First-principles data

DD-PBE0 on HSE06 geometries gives Ge on N's site in wurtzite AlN [P63mc] (charge +2, spin 3/2, about C3v symmetry, nucleus: Ge with 4 Al at 2.40 to 2.44 Å, part of the defect and with the most spin) a quadrupole coupling eQVzz/h of ⁷³Ge of 9.58 MHz and a net spin on the atom (in its Voronoi cell) of 1.410 electrons.

HSE06 on r2SCAN geometries predicts that a Ga atom (neighbours O at 1.86, 1.87, 1.91, 1.92 and 2.18 Å; nearest metal Zn at 2.85 Å; 2.5 Å from the defect) at interstitial H (charge +1; as a hydroxyl; nearest metals Zn at 2.4 Å, Ga at 2.5 Å, In at 2.6 Å, In at 2.7 Å and In at 2.7 Å) in amorphous oxide with a metal composition of In:Ga:Zn = 2:1:1 (remark: such values missed their lab check; a learned potential made the glass) has a quadrupole coupling C_Q of ⁷¹Ga of -16.7 MHz and a field-gradient asymmetry η of 0.32.

r2SCAN predicts that heavily antimony-doped 3C-SiC (F-43m, doping concentration 1.8×10²¹ cm⁻³, 3.7% C-site substitution) (periodic neutral impurities, r2SCAN lattice of the undoped host, spin-orbit coupling neglected) (remark: not checked against measurements) has a Fermi level above the conduction band edge (undoped host with as many electrons in jellium) of 0.712 eV.

HSE06 on r2SCAN geometries gives a Ga atom (bonded to 5 O at 1.85 to 2.13 Å) in amorphous oxide with a metal composition of In:Ga:Zn = 1:2:1 (defect-free, melt-quenched sample 4) (remark: such values missed their lab check; a learned potential made the glass) a quadrupole coupling C_Q of ⁷¹Ga of 22.1 MHz.